First-principles data

formula, case, theory, remark, energy relative to the polar Pca21 phase [meV per formula unit]
"Ge:Hf₀.₅Zr₀.₅O₂, monoclinic P21/c, with Ge on 3.12% of cation sites and uncompensated V_O on 1.56% of O sites", "zero stress, one Zr₁₆Hf₁₅GeO₆₃ special quasirandom structure (SQS)", DFT-PBEsol, not checked against measurements, -43.7
monoclinic (P21/c) ZrO2 with Zn on 9.38% of the cation sites and compensating vacancies on 4.69% of the O sites, "stress-free, one quasi-random Zr29Zn3O61 cell", DFT-PBEsol, not checked against measurements, -44.6
"Sn-doped t-Hf₀.₅Zr₀.₅O₂ (P42/nmc, 18.8% Sn on cation sites)", "zero stress, one Hf₁₃Zr₁₃Sn₆O₆₄ special quasirandom structure (SQS)", r²SCAN+rVV10, this method missed its lab check, 40.6
"ZrO₂:Ga,Ta (6.25 and 6.25 cat%, respectively) in the monoclinic P21/c phase", "zero stress, one Zr₂₈Ga₂Ta₂O₆₄ special quasirandom structure (SQS)", HSE06 on r²SCAN+rVV10 geometries, not checked against measurements, -59.2